Q: What does r2SCAN+rVV10 give for trigonal PbSn2S6 (space group P-31m, no. 162)?
A: The net magnetic moment is 0.00 μB/atom.

Q: What does DFT-PBE give for the (211) face of CsCl-type ThBi?
A: The work function is 3.56 eV.

Q: What does r2SCAN+rVV10 give for rhombohedral AgTaO3 (space group R-3c, no. 167)?
A: The calculated least direct gap is 2.36 eV.

Task: estimate the DFT-r2SCAN result for hexagonal CaMgSi (space group P63/mmc, no. 194).
Answer: formation energy -0.41 eV/atom

Task: estimate the DFT-r2SCAN result for the (105) face of tetragonal PdTh2N2 (space group I4/mmm, no. 139) (remark: may be polar).
Answer: surface energy 1.01 J/m2

Task: estimate the r2SCAN+rVV10 result for hexagonal CsLuO2 (space group P63/mmc, no. 194).
Answer: density 8.12 g/cm³, energy above competing phases -18 meV/atom and cohesive energy 5.72 eV/atom
Experimentally, CsLuO2 (phase not stated) has a density of 7.8 g/cm³.

Task: estimate the DFT code (PBEsol) result for Si: the Si(001) surface with 1 As, 2 P and 2 H added, structure 8aadc4.
Answer: energy from the start -1.36 eV

Q: What does VASP (PBEsol with hybrid band edges) give for BP containing 10^18.43 Be atoms/cm³, grown at 1100 °C and anion richness 1 (0 = anion-poor, 1 = anion-rich) (remark: in holes, at the solubility limit)?
A: The log10 of the doping limit per cm³ is 18.03.